DFT results

a (100)-oriented La2PtAlSi2 surface (Imm2) (8.5 Å film) was studied in DFT (PBE), where its WF equals 3.44 eV.
Within LAK, a neutral silicon-on-carbon antisite (SiC) (site 3 of 3) in SnSi4C5 (I-4m2) (50-atom cell, from the pure elements) (remark: doubtful: it includes the strain energy of another functional's geometry) is found to have a formation enthalpy of 3.73 eV.
A nitrogen-for-oxygen substitution (NO) (site 2 of 3) in TiSi3O8 (Immm) (1 in 24) was studied in r²SCAN+rVV10 (remark: doubtful: it includes the strain energy of another functional's geometry), where its substitutional energy equals 4.84 eV.
A neutral Al vacancy (6-fold site) in theta-Al2O3 (C2/m) (30-atom cell) was studied in r²SCAN+D3(BJ)-ATM, where its calculated maximum bandgap in the neighbourhood of the Fermi energy equals 5.060 eV and its calculated occupied-unoccupied gap equals 0.299 eV. Measurements on undoped Al2O3 (θ, C2/m) find a band gap of 7.4 eV.
a (11-20)-oriented Ge3Sn surface (P3m1) (4.2 Å film, hydrogen-capped) was studied in DFT (r2SCAN), where its surface energy referenced to the bulk and molecular H2 equals 0.320 J/m2.
WC-type NbN (P-6m2) was studied in DFT (PBEsol), where its ΔH_f equals -1.37 eV atom⁻¹. As measured, NbN (phase not stated) has a formation enthalpy of -59 kcal/mol, or -1.28 eV/atom (298 K).
a (001)-oriented orthorhombic SrCuO2 surface (4.0 Å film) was studied in MACE-MPA-0 (machine-learned potential), where its surface energy equals 0.82 J/m2.
A molybdenum-for-tantalum substitution (MoTa) (site 2 of 3) in Ta3NbN4 (Pmm2) (1 in 12) was studied in DFT (PBEsol), where its electronic DOS in a window of about ±0.4 eV centered on the Fermi energy equals 0.087 states/eV per atom.
Within DFT (PBE), a hafnium-for-lanthanum substitution (HfLa) (site 1 of 3) in Cs3La3Si2I4 (Cc) (1 in 6) is found to have a substitutional energy of 2.29 eV.
a (11-20)-oriented CaHfNP surface (R3m) (3.5 Å film) was studied in DFT-LDA, where its ionization energy equals 4.60 eV.
Within DFT (PBEsol), a 2D slab of Mo2ReS5Se (remark: doubtful) is found to have an electronic DOS in a window of about ±0.4 eV centered on the Fermi energy of 0.370 states/eV per atom.
Within PET-MAD-S 1.6 (machine-learned potential), Pb2SeTe (P4mm) is found to have a volume of 33.0 A^3/atom.